Computed values

Compound	Space group	Case	Theory	Remark	Result
clean monoclinic HfO2(-111) surface	-	N atom (bonded to 2 C and Si, and to Hf of the surface; one of 2 alike) of intact adsorbed SiMe2(NMe2)2, adsorbate coverage of 0.76 per nm²	r2SCAN ΔSCF on r2SCAN+rVV10 geometries	its lab check passed, but had no case like this; at best metastable, as a reacted form is lower	nitrogen 1s ionisation energy referred to the adsorbate-free surface's vacuum level after calibration against a single measured line 404.53 eV
amorphous indium-zinc oxide (1:1 In:Zn)	-	In atom (bonded to 6 O at 2.12 to 2.45 Å), sample 1, generated by quenching, no defect introduced	r2SCAN with semicore states	such values missed their lab check, which had only other elements; a learned potential made the glass	¹¹⁵In C_Q 139 MHz
Sn on In's site near the interface of amorphous HfO2 on amorphous In3GaZn2O8	-	1.5 Å into the amorphous In3GaZn2O8 from interface 1	DFT (r2SCAN)	one site in one model; shallow levels aren't counted	stable charge state across the a-In3GaZn2O8 band gap 1 e
clean molybdenum (110) surface	-	reaction MoCl5 → MoCl4* + Cl* at a full inhibitor layer of tris(dimethylamino)(methyl)silane (bound by SiMe(NMe2)3 → SiC5H15N2* + C2H6N*; 1.3 per nm²), less one molecule per cell,, 1.54 nm² supercell	rev-vdW-DF2//r2SCAN+rVV10	not checked against measurements; other bonds change too	reaction energy with the products still adsorbed, referenced to the separated reactants -7.46 eV
CsCl-type NiAl(110) roughened by 0.5 monolayer of its own atoms on random lattice sites	-	mean of 2 samples, 93 Å² surface cell	DFT (r2SCAN)	not checked against measurements	fraction of reflected electrons with conserved in-plane wavevector 0.29; fraction of electrons reflected into a different band 0.14
zinc-blende SZn	F-43m	diffusion of the Cl_S-V_S complex, path: the lowest for long-range travel, charge +1	DFT (PBEsol)	a rival form or path lies close; not checked against measurements	minimum eigenvalue of ΔP_ij = P_ij(saddle) − ⟨P_ij(ground state)⟩, averaged over orientations, P being the elastic dipole tensor (positive for expansion) 9.7 eV; intermediate principal component of the activation elastic dipole, saddle point minus orientation-averaged ground state (positive if it expands the crystal) 13.8 eV; largest eigenvalue of ΔP_ij = P_ij(saddle) − ⟨P_ij(ground state)⟩ averaged over orientations (positive for lattice expansion) 21.8 eV
amorphous In-Ga-Zn oxide (In:Ga:Zn = 3:1:1)	-	O atom (neighbours In at 2.10 Å (which has 5 O), In at 2.12 Å (6 O), In at 2.12 Å (5 O); 2.23 Å from the defect) at an O vacancy (charge +2; the missing O was bonded to 3 In; nearest metals In at 2.2 Å, In at 2.2 Å, In at 2.7 Å, In at 3.4 Å and In at 3.6 Å)	LAK on r2SCAN geometries	such values missed their lab check; a learned potential made the glass; includes a lasting rearrangement of the glass	¹⁷O C_Q 4.85 MHz; quadrupole asymmetry parameter η 0.21
cubic AlRh	Pm-3m	O_i defect, lowest-energy site, O coordinated by 2 Al, relative to gas-phase O2	RPBE on rescaled r2SCAN geometries	not checked against measurements	E_sol (no ZPE) 0.53 eV; zero-point-corrected dissolution energy (zero-point term from r²SCAN) 0.56 eV
the reaction Si(CH3)(OCH(CH2N(CH3)2)(CH3))* → dmap* + SiCH3* on Cu(111)	-	dmap: 1-dimethylamino-2-propoxide	rev-vdW-DF2	this method missed its lab check	activation energy (E_a) relative to the adsorbed reactant state 1.28 eV
beta-Si3N4	P63/m	Fe on Si's site, charge -1, spin 5/2, about Cs symmetry, nucleus: N with 2 Si at 1.68 Å and 1 Fe at 1.89 Å, 1.89 Å from the atom with the most spin, mean of 2 alike	hybrid DFT (HSE06)	-	isotropic ¹⁴N hfcc 3.80 MHz; axial part b of the ¹⁴N hyperfine interaction (A∥ = a_iso + 2b) -0.77 MHz; ¹⁴N NQCC -1.23 MHz; η 0.81; Voronoi atomic spin population ρ 0.161 electrons; net s-electron spin within the atom's projector augmented-wave sphere 0.007 electrons
gaseous WBr2⁺	-	quartet, cation of: tungsten dibromide	ωB97X-D3(BJ)	-	harmonic wave number ν̃ of vibration 1 of 3 in order of increasing energy 46 1/cm; harmonic wave number ν̃ of vibration 2 of 3 in order of increasing energy 300 1/cm; harmonic wave number ν̃ of vibration 3 of 3 in order of increasing energy 353 1/cm
reaction of HF with SiH(OH)2(OSiH3) in water to give SiH3(OH) and SiHF(OH)2	-	in pure water, 1 M undissociated molecules, continuum solvation only	r2SCAN-D4/SMD//B3LYP-D4	checked against only a few measurements; the continuum hydrates HF too weakly	Gibbs free energy of reaction at 25 °C -33.5 kJ mol⁻¹